Calculated properties

DFT-r2SCAN gives Mg2Au6Sn (C2/m, #12) a Vzz(Mg) of 0.87 ×10²¹ V/m², an electric field gradient asymmetry η at the magnesium nucleus of 0.34, a Mg quadrupolar coupling magnitude of 4.20 MHz, a highest Mg NQR frequency of 1.23 MHz, a Vzz(Sn) of 8.25 ×10²¹ V/m² and an electric field gradient asymmetry η at the tin nucleus of 0.53.

DFT-r2SCAN predicts that MgCu4Sb2 (P4_2/mnm, #136) has a Vzz(Mg) of 1.48 ×10²¹ V/m², an electric field gradient asymmetry η at the magnesium nucleus of 0.51, a Mg quadrupolar coupling magnitude of 7.14 MHz, a highest Mg NQR frequency of 2.05 MHz, a Vzz(Cu) of -1.45 ×10²¹ V/m² and an electric field gradient asymmetry η at the copper nucleus of 0.61.

r2SCAN+U+rVV10 predicts that TlAg2MoBr8 (P-1, #2) has a Vzz(Tl) of -20.3 ×10²¹ V/m², an electric field gradient asymmetry η at the thallium nucleus of 0.54, a Vzz(Ag) of 3.20 ×10²¹ V/m², an electric field gradient asymmetry η at the silver nucleus of 0.34, a Vzz(Mo) of -5.22 ×10²¹ V/m² and an electric field gradient asymmetry η at the molybdenum nucleus of 0.14.

r2SCAN+rVV10 predicts that CH3NH3SnCl3 (Pm, #6) has a Vzz(C) of 4.40 ×10²¹ V/m² and an electric field gradient asymmetry η at the carbon nucleus of 0.05.

DFT-r2SCAN predicts that YCm5N6 (C2/m, #12) has a Vzz(Y) of 0.16 ×10²¹ V/m² and an electric field gradient asymmetry η at the yttrium nucleus of 0.82.

DFT-r2SCAN gives SrPt6Ga4 (P-6m2, #187) a Vzz(Sr) of -4.05 ×10²¹ V/m², an electric field gradient asymmetry η at the strontium nucleus of 0.00, a Sr quadrupolar coupling magnitude of 29.9 MHz and a highest Sr NQR frequency of 4.98 MHz.

DFT-r2SCAN predicts that SrNb8O14 (Pbam, #55) has a Vzz(Sr) of -4.51 ×10²¹ V/m², an electric field gradient asymmetry η at the strontium nucleus of 0.28, a Sr quadrupolar coupling magnitude of 33.3 MHz and a highest Sr NQR frequency of 5.51 MHz.

r2SCAN+rVV10 predicts that HfNb2Se6 (C2/m, #12) has a Vzz(Hf) of -11.2 ×10²¹ V/m², an electric field gradient asymmetry η at the hafnium nucleus of 0.91, a Hf quadrupolar coupling magnitude of 912 MHz, a highest Hf NQR frequency of 178 MHz, a Vzz(Nb) of -6.68 ×10²¹ V/m² and an electric field gradient asymmetry η at the niobium nucleus of 0.61.

DFT-r2SCAN gives LaRhAl6 (P4/mmm, #123) a Vzz(La) of 9.24 ×10²¹ V/m², an electric field gradient asymmetry η at the lanthanum nucleus of 0.00, a La quadrupolar coupling magnitude of 46.0 MHz, a highest La NQR frequency of 9.86 MHz, a Vzz(Rh) of 2.60 ×10²¹ V/m² and an electric field gradient asymmetry η at the rhodium nucleus of 0.00.

DFT-r2SCAN predicts that Pt2RhGa (P4/mmm, #123) has a Vzz(Rh) of -5.04 ×10²¹ V/m², an electric field gradient asymmetry η at the rhodium nucleus of 0.00, a Vzz(Ga) of 1.10 ×10²¹ V/m², an electric field gradient asymmetry η at the gallium nucleus of 0.00, a Ga quadrupolar coupling magnitude of 4.53 MHz and a highest Ga NQR frequency of 2.26 MHz.

DFT-r2SCAN gives Li3CeBi2Se6 (C2/m, #12) a Vzz(Bi) of 0.95 ×10²¹ V/m², an electric field gradient asymmetry η at the bismuth nucleus of 0.28, a Bi quadrupolar coupling magnitude of 9.72 MHz and a highest Bi NQR frequency of 1.61 MHz.

r2SCAN+rVV10 gives KCdZnCl5 (C2/c, #15) a Vzz(Zn) of -1.25 ×10²¹ V/m², an electric field gradient asymmetry η at the zinc nucleus of 0.89, a Zn quadrupolar coupling magnitude of 3.70 MHz and a highest Zn NQR frequency of 0.997 MHz.

DFT-r2SCAN gives MgZn2S3 (Imm2, #44) a Vzz(Mg) of -0.23 ×10²¹ V/m², an electric field gradient asymmetry η at the magnesium nucleus of 0.39, a Mg quadrupolar coupling magnitude of 1.09 MHz, a highest Mg NQR frequency of 0.318 MHz, a Vzz(Zn) of -0.34 ×10²¹ V/m² and an electric field gradient asymmetry η at the zinc nucleus of 0.82.

DFT-r2SCAN gives K2Am2Ti3O10 (Fmm2, #42) a Vzz(K) of 1.26 ×10²¹ V/m², an electric field gradient asymmetry η at the potassium nucleus of 0.08, a K quadrupolar coupling magnitude of 1.84 MHz and a highest K NQR frequency of 0.921 MHz.

r2SCAN+rVV10 predicts that TiTeO3F2 (P21/m) has a Vzz(Ti) of -1.09 ×10²¹ V/m², an electric field gradient asymmetry η at the titanium nucleus of 0.63, a Ti quadrupolar coupling magnitude of 6.50 MHz and a highest Ti NQR frequency of 1.33 MHz.

DFT-r2SCAN predicts that AgAsSe2 (R-3m) has a Vzz(Se) of -0.28 ×10²¹ V/m² and an electric field gradient asymmetry η at the selenium nucleus of 0.00.